| crystal | space group | system | method | change in volume [%] |
|---|---|---|---|---|
| SnGeSi6 | P-42m | at 0.5 GPa | GGA-PBE | -0.652 |
| Bi₂TiAlO₆ | P4/mmm | at 6 GPa | r²SCAN | -2.799 |
| Fe₂Cu₂InAl | P6̄m2 | at 5 GPa | GGA-PBE | -3.934 |
| SrZrRu₆Si₄ | P6/mmm | at 8 GPa | GGA-PBEsol | -3.715 |
| NbW₃S₈ | P6̄m2 | at 1.5 GPa | PBE+D3(BJ) | -2.500 |
| GeBiSb₃S₇ | P3m1 | at 1 GPa | rVV10 | -2.325 |
| LaBiFe2O6 | R32 | at 7.5 GPa | GGA-PBEsol | -4.204 |
| NiAuSi4 | P4/mmm | at 3 GPa | GGA-PBE | -2.302 |
| MgGeSn₄O₆ | P4mm | at 6 GPa | rev-vdW-DF2 | -12.90 |
| ZnPbS₂ | P4mm | at 3 GPa | rev-vdW-DF2 | -6.030 |
| scandium niobate | P4̄m2 | at 6 GPa | GGA-PBEsol | -3.011 |
| TiReS₃Se | P3m1 | at 1.5 GPa | PBE+D3(BJ) | -2.848 |
| KLaHf₂O₆ | P4/mmm | at 1.5 GPa | GGA-PBEsol | -0.818 |
| Zn₂Al₂O₅ | P6₃/mmc | at 4 GPa | GGA-PBEsol | -2.039 |
| GaAlBN₃ | P3m1 | at 1.5 GPa | GGA-PBE | -0.701 |
| Mo2Rh3 | P-3m1 | at 15 GPa | GGA-PBEsol | -4.743 |